{"formula": "Mg0.7Al0.3O1.15/4H-SiC gate stack", "xc": "r²SCAN with hybrid band edges", "remark": "a learned potential made the glass", "hole barrier [eV]": 2.79}
{"formula": "cubic Nb(111) contact on monoclinic Y2SiO5(11-1), coincidence cell 2", "xc": "r²SCAN+rVV10 with HSE06 band edges", "remark": "this method failed a lab check: a barrier's change between two metals on one substrate", "electron barrier [eV]": 1.82, "hole barrier [eV]": 4.74}
{"formula": "In0.3125Al0.6875As/GaAs0.6875Sb0.3125 on InP(110)", "xc": "HSE06+SOC", "electron barrier from the first layer into the second [eV]": -0.428, "hole barrier from the first layer into the second [eV]": -0.655, "theoretical first layer's gap [eV]": 1.63, "theoretical second layer's gap [eV]": 0.549}
{"formula": "hexagonal Nb2AlC(0001) contact on tetragonal AlInP2(112) [zincblende (110)], coincidence cell 3", "xc": "r²SCAN+rVV10 with HSE06 band edges", "remark": "this method failed a lab check: a barrier's change between two metals on one substrate", "electron barrier [eV]": 0.736, "hole barrier [eV]": 1.45}
{"formula": "tetragonal NdSF(001)/rhombohedral RbLaSe2(10-11)", "xc": "r²SCAN+rVV10", "work of separation [J/m²]": 0.289, "shortest distance across [Å]": 3.08, "interface dipole [eV]": 1.38}
{"formula": "cubic CsPbBr3(100)/hexagonal InN(11-20)", "xc": "r²SCAN+rVV10", "work of separation [J/m²]": 0.995, "shortest distance across [Å]": 2.33, "interface dipole [eV]": -0.148}
{"formula": "F-43m InP(110) on Fm-3m Ba2MgWO6(100), fit 3", "xc": "r²SCAN+rVV10", "work of separation [J/m²]": 0.693, "shortest distance across [Å]": 2.24, "interface dipole [eV]": 0.364}
{"formula": "I4/mcm Mo5Si3(100) on P42/mnm ZnSb2O6(100)", "xc": "r²SCAN+rVV10", "shortest distance across [Å]": 2.01, "interface dipole [eV]": -2.07}
{"formula": "P4/mmm MnPt(110) on Pnma YCuS2(101)", "xc": "r²SCAN+rVV10", "remark": "this method failed a lab check: work of separation", "work of separation [J/m²]": 1.66}
{"formula": "orthorhombic Nb2B3(010)/cubic TaIr3(110)", "xc": "r²SCAN+rVV10", "work of separation [J/m²]": 4.98, "shortest distance across [Å]": 2.38, "contact potential [eV]": -0.575}
{"formula": "Pm-3m YbPd(110) on R-3c AlF3(10-14)", "xc": "r²SCAN+rVV10", "shortest distance across [Å]": 2.25, "interface dipole [eV]": -3.53}
{"formula": "orthorhombic Sc2S3(001)/tetragonal PtS(101)", "xc": "r²SCAN+rVV10", "work of separation [J/m²]": 0.704, "shortest distance across [Å]": 2.49, "interface dipole [eV]": -0.602}